When a surface Co atom (bonded to 7 Si, and to Al of the adsorbate; 0.6 Å below the adsorbate-free surface's top heavy atom; one of 3 alike) beside reacted AlMe3 (split into CH3Al (on Co and Si) and 2 × CH3 (on Si)) on clean CoSi₂(111) surface with Si–Co–Si trilayer termination (adsorbate coverage of 0.91 per nm²) is calculated with PBEsol ΔSCF on r2SCAN+rVV10 geometries (remark: its lab check passed, but had no case like this; its calibration, in a metal, may not carry over; other products may be lower), the Co 2p3/2 core-level binding energy relative to EF (calibrated against one experimental peak) is 778.28 eV. When a surface Co atom (bonded to 9 Co, and to 3 C of the adsorbate; 0.3 Å above the adsorbate-free surface's top heavy atom) beside intact adsorbed hexafluorobutadiene on clean Co(0001) (adsorbate coverage of 1.19 per nm²) is calculated with r2SCAN ΔSCF on r2SCAN+rVV10 geometries (remark: its lab check passed, but had no case like this; its calibration, in a metal, may not carry over; about the mean of a spin-split line), the Co 2p3/2 core-level binding energy relative to EF (calibrated against one experimental peak) is 778.52 eV.